Calculated properties

* tungsten disilicide in I4/mmm, Clᵢ diffusion, (001) in-plane, fastest direction overall, Cl₂ gas at 1 bar, extrapolated from infinite dilution assuming no compound forms: RPBE + harmonic transition-state theory on rescaled r2SCAN geometries and vibrations (remark: not checked against measurements) log10 P (permeability in atoms/m/s, T = 100 °C) -120.3, log10 P (permeability in atoms/m/s, T = 400 °C) -58.8, log10 P (permeability in atoms/m/s, T = 800 °C) -30.2
* Ti₂AlC in P6₃/mmc, Clᵢ diffusion, (001) in-plane, fastest direction overall, Cl₂ gas at 1 bar, extrapolated from infinite dilution assuming no compound forms: PBEsol + harmonic transition-state theory on rescaled r2SCAN geometries and vibrations (remark: not checked against measurements; one saddle of the network is mostly a move of host atoms, with an assumed prefactor; a lower path may have been missed) log10 P (permeability in atoms/m/s, T = 100 °C) -4.1, log10 P (permeability in atoms/m/s, T = 400 °C) 5.8, log10 P (permeability in atoms/m/s, T = 800 °C) 10.5
* TiB2 in P6/mmm, F migration by the interstitial mechanism, in the fastest direction, within the (001) plane, under 1 bar each of HF and H2, as if the solution stayed dilute and no compound formed: r2SCAN + harmonic transition-state theory (remark: not checked against measurements) log10 P (permeability in atoms/m/s, T = 100 °C) -86.5, log10 P (permeability in atoms/m/s, T = 400 °C) -40.1, log10 P (permeability in atoms/m/s, T = 800 °C) -18.5
* nickel monosilicide in Pnma, Iᵢ diffusion, in its stable configuration I displaces Si and occupies its site, along [010], where diffusion is fastest, HI and H₂ partial pressures of 1 bar each, dilute limit assumed, compound formation neglected: PBEsol + harmonic transition-state theory on rescaled r2SCAN geometries and vibrations (remark: not checked against measurements; the lowest interstitial has a host atom off its site, which may take a high barrier to reach; the small cell strains the interstitial, raising its energy; the small cell strains the saddle, raising its energy; one saddle of the network is mostly a move of host atoms, with an assumed prefactor) log10 P (permeability in atoms/m/s, T = 100 °C) -96.6, log10 P (permeability in atoms/m/s, T = 400 °C) -46.1, log10 P (permeability in atoms/m/s, T = 800 °C) -22.6
* Ni in Fm-3m, P migration by the interstitial mechanism, ferromagnetic, under 1 bar each of PH3 and H2, as if the solution stayed dilute and no compound formed: RPBE + harmonic transition-state theory (remark: not checked against measurements) log10 P (permeability in atoms/m/s, T = 100 °C) -5.8, log10 P (permeability in atoms/m/s, T = 400 °C) 7.4, log10 P (permeability in atoms/m/s, T = 800 °C) 13.7
* platinum in Fm3̄m, Iᵢ diffusion, I displaces a lattice Pt atom and takes its site en route, HI and H₂ partial pressures of 1 bar each, dilute-solution approximation, compound formation neglected: r2SCAN + harmonic transition-state theory (remark: not checked against measurements; run without spin, though r2SCAN would give the crystal moments; the small cell strains the interstitial, raising its energy; the small cell strains the saddle, raising its energy; one saddle of the network is mostly a move of host atoms, with an assumed prefactor) log10 P (permeability in atoms/m/s, T = 100 °C) -91.1, log10 P (permeability in atoms/m/s, T = 400 °C) -42.5, log10 P (permeability in atoms/m/s, T = 800 °C) -20.0
* VSi2 in P6222, O migration by the interstitial mechanism, in the fastest direction, within the (001) plane, under 1 bar of O2, as if the solution stayed dilute and no compound formed: r2SCAN + harmonic transition-state theory (remark: not checked against measurements; a lower path may have been missed) log10 P (permeability in atoms/m/s, T = 100 °C) 8.7, log10 P (permeability in atoms/m/s, T = 400 °C) 12.4, log10 P (permeability in atoms/m/s, T = 800 °C) 14.3
* TaB2 in P6/mmm, Cl migration by the interstitial mechanism, in the fastest direction, nearly isotropic, under 1 bar each of HCl and H2, as if the solution stayed dilute and no compound formed: r2SCAN+rVV10 + harmonic transition-state theory on rescaled r2SCAN geometries and vibrations (remark: not checked against measurements; the real crystal is probably full of vacancies, unlike this ideal one; the small cell strains the interstitial, raising its energy; the small cell strains the saddle, raising its energy) log10 P (permeability in atoms/m/s, T = 100 °C) -158.2, log10 P (permeability in atoms/m/s, T = 400 °C) -80.3, log10 P (permeability in atoms/m/s, T = 800 °C) -44.1
* Ta₂AlC in P6₃/mmc, Fᵢ diffusion, (001) in-plane, fastest direction overall, F₂ gas at 1 bar, extrapolated from infinite dilution assuming no compound forms: PBEsol + harmonic transition-state theory on rescaled r2SCAN geometries and vibrations (remark: not checked against measurements; one saddle of the network is mostly a move of host atoms, with an assumed prefactor; beyond the dilute limit, so only a formal value) log10 P (permeability in atoms/m/s, T = 100 °C) 27.3, log10 P (permeability in atoms/m/s, T = 400 °C) 23.1, log10 P (permeability in atoms/m/s, T = 800 °C) 21.3
* titanium disilicide in Cmcm, Pᵢ diffusion, P on the Si site with that atom kicked out in the ground state, along the fastest diffusion direction, [001], at 1 bar P2, assuming a dilute solution and no compound formation: r2SCAN + harmonic transition-state theory (remark: not checked against measurements; the lowest interstitial has a host atom off its site, which may take a high barrier to reach; in the undisturbed crystal it would dissolve less, bind to vacancies more strongly and perhaps move faster; one saddle of the network is mostly a move of host atoms, with an assumed prefactor; a lower path may have been missed; reaching this path from the most stable site may cost more) log10 P (permeability in atoms/m/s, T = 100 °C) -42.2, log10 P (permeability in atoms/m/s, T = 400 °C) -15.8, log10 P (permeability in atoms/m/s, T = 800 °C) -3.5
* Nb₄N₃ in I4/mmm, Oᵢ diffusion, stable site: O in place of N, N pushed out, fastest path inside the (001) plane, 1 bar partial pressure of O₂, dilute, no compound forming: r2SCAN + harmonic transition-state theory (remark: not checked against measurements; the lowest interstitial has a host atom off its site, which may take a high barrier to reach; in the undisturbed crystal it would dissolve less, bind to vacancies more strongly and perhaps move faster; one saddle of the network is mostly a move of host atoms, with an assumed prefactor; a lower path may have been missed; reaching this path from the most stable site may cost more; beyond the dilute limit, so only a formal value) log10 P (permeability in atoms/m/s, T = 100 °C) 8.5, log10 P (permeability in atoms/m/s, T = 400 °C) 12.8, log10 P (permeability in atoms/m/s, T = 800 °C) 14.8
* vanadium carbide in Fm3̄m, Fᵢ diffusion, F replacing C at rest, the C atom kicked out, gas reference F₂ at 1 bar, dilute, no compounds formed: r2SCAN + harmonic transition-state theory (remark: not checked against measurements; run without spin, though r2SCAN would give the crystal moments; the small cell strains the saddle, raising its energy; a lower path may have been missed) log10 P (permeability in atoms/m/s, T = 100 °C) -33.9, log10 P (permeability in atoms/m/s, T = 400 °C) -10.2, log10 P (permeability in atoms/m/s, T = 800 °C) 0.9
* rhodium silicide in Pnma, Heᵢ diffusion, kick-out of Si by He, fastest direction [010], p(He) = 1 bar, dilute limit, no compound formation: PBEsol + harmonic transition-state theory on rescaled r2SCAN geometries and vibrations (remark: not checked against measurements) log10 P (permeability in atoms/m/s, T = 100 °C) -46.9, log10 P (permeability in atoms/m/s, T = 400 °C) -18.8, log10 P (permeability in atoms/m/s, T = 800 °C) -5.8
* V2AlC in P63/mmc, B migration by the interstitial mechanism, in the fastest direction, within the (001) plane, under 1 bar each of B2H6 and H2, as if the solution stayed dilute and no compound formed: PBEsol + harmonic transition-state theory on rescaled r2SCAN geometries and vibrations (remark: not checked against measurements) log10 P (permeability in atoms/m/s, T = 100 °C) -5.7, log10 P (permeability in atoms/m/s, T = 400 °C) 9.0, log10 P (permeability in atoms/m/s, T = 800 °C) 16.0
* zirconium disilicide in Cmcm, Sᵢ diffusion, S on the Si site with that atom kicked out in the ground state, along the fastest diffusion direction, [100], at 1 bar S₂, assuming a dilute solution and no compound formation: RPBE + harmonic transition-state theory on rescaled r2SCAN geometries and vibrations (remark: not checked against measurements; one saddle of the network is mostly a move of host atoms, with an assumed prefactor) log10 P (permeability in atoms/m/s, T = 100 °C) -33.5, log10 P (permeability in atoms/m/s, T = 400 °C) -10.8, log10 P (permeability in atoms/m/s, T = 800 °C) -0.2
* RuTi in Pm3̄m, Nᵢ diffusion, p(N₂) = 1 bar, dilute-solution approximation, compound formation neglected: RPBE + harmonic transition-state theory on rescaled r2SCAN geometries and vibrations (remark: not checked against measurements) log10 P (permeability in atoms/m/s, T = 100 °C) -9.1, log10 P (permeability in atoms/m/s, T = 400 °C) 3.0, log10 P (permeability in atoms/m/s, T = 800 °C) 8.7
* pentatitanium trisilicide in P6₃/mcm, Brᵢ diffusion, along the fastest direction [001], p(Br₂) = 1 bar, assuming a dilute solution and no compound formation: RPBE + harmonic transition-state theory on rescaled r2SCAN geometries and vibrations (remark: not checked against measurements; one saddle of the network is mostly a move of host atoms, with an assumed prefactor) log10 P (permeability in atoms/m/s, T = 100 °C) -22.5, log10 P (permeability in atoms/m/s, T = 400 °C) -5.2, log10 P (permeability in atoms/m/s, T = 800 °C) 2.9
* ditantalum nitride in P3̄1m, Bᵢ diffusion, ground state B_N with the N atom pushed out, fast direction lying in (001), p(B₂H₆) = p(H₂) = 1 bar, infinite dilution, compound formation suppressed: RPBE + harmonic transition-state theory on rescaled r2SCAN geometries and vibrations (remark: not checked against measurements; the lowest interstitial has a host atom off its site, which may take a high barrier to reach; in the undisturbed crystal it would dissolve less, bind to vacancies more strongly and perhaps move faster; reaching this path from the most stable site may cost more; beyond the dilute limit, so only a formal value) log10 P (permeability in atoms/m/s, T = 100 °C) -13.1, log10 P (permeability in atoms/m/s, T = 400 °C) 4.9, log10 P (permeability in atoms/m/s, T = 800 °C) 13.3
* Ti₂CN in I4₁/amd, Hᵢ diffusion, tunneling neglected, along the fastest direction [001], p(H₂) = 1 bar, assuming a dilute solution and no compound formation: PBEsol + harmonic transition-state theory on rescaled r2SCAN geometries and vibrations (remark: not checked against measurements) log10 P (permeability in atoms/m/s, T = 100 °C) -6.1
* NiSi2 in Fm-3m, C migration by the interstitial mechanism, under 1 bar each of CH4 and H2, as if the solution stayed dilute and no compound formed: r2SCAN+rVV10 + harmonic transition-state theory on rescaled r2SCAN geometries and vibrations (remark: not checked against measurements) log10 P (permeability in atoms/m/s, T = 100 °C) -37.5, log10 P (permeability in atoms/m/s, T = 400 °C) -8.2, log10 P (permeability in atoms/m/s, T = 800 °C) 5.6
* Re in P63/mmc, N migration by the interstitial mechanism, in the fastest direction, along [001], under 1 bar of N2, as if the solution stayed dilute and no compound formed: r2SCAN + harmonic transition-state theory (remark: this method missed its lab check on diffusivities) log10 P (permeability in atoms/m/s, T = 100 °C) -10.5, log10 P (permeability in atoms/m/s, T = 400 °C) 2.7, log10 P (permeability in atoms/m/s, T = 800 °C) 8.9
* Ta₄N₃ in I4/mmm, Cᵢ diffusion, C replacing and ejecting N, fastest direction in the (001) plane, under 1 bar CH₄ + 1 bar H₂, assuming dilute solution and no compound: r2SCAN + harmonic transition-state theory (remark: not checked against measurements; a lower path may have been missed) log10 P (permeability in atoms/m/s, T = 100 °C) -36.9
* rhodium aluminide in Pm3̄m, Sᵢ diffusion, in 1 bar H₂S + 1 bar H₂, dilute limit assumed, compound phases excluded: PBEsol + harmonic transition-state theory on rescaled r2SCAN geometries and vibrations (remark: not checked against measurements; the small cell strains the interstitial, raising its energy; the small cell strains the saddle, raising its energy) log10 P (permeability in atoms/m/s, T = 100 °C) -61.8, log10 P (permeability in atoms/m/s, T = 400 °C) -25.4, log10 P (permeability in atoms/m/s, T = 800 °C) -8.4
* iridium monosilicide in Pnma, Fᵢ diffusion, F on the Si site with that atom kicked out in the ground state, along the fastest diffusion direction, [010], at 1 bar F₂, assuming a dilute solution and no compound formation: r2SCAN + harmonic transition-state theory (remark: not checked against measurements; the barrier along one axis is at rougher settings; one hop wasn't confirmed by a DFT saddle, so a barrier may be higher) log10 P (permeability in atoms/m/s, T = 100 °C) 3.8, log10 P (permeability in atoms/m/s, T = 400 °C) 9.7, log10 P (permeability in atoms/m/s, T = 800 °C) 12.6
* tungsten carbide in P6̄m2, Arᵢ diffusion, at rest Ar takes a site of C and pushes that atom out, in the fastest direction, nearly isotropic, under 1 bar of Ar, as if the solution stayed dilute and no compound formed: RPBE + harmonic transition-state theory on rescaled r2SCAN geometries and vibrations (remark: not checked against measurements; the small cell strains the interstitial, raising its energy; the small cell strains the saddle, raising its energy) log10 P (permeability in atoms/m/s, T = 100 °C) -246.4, log10 P (permeability in atoms/m/s, T = 400 °C) -129.7, log10 P (permeability in atoms/m/s, T = 800 °C) -75.6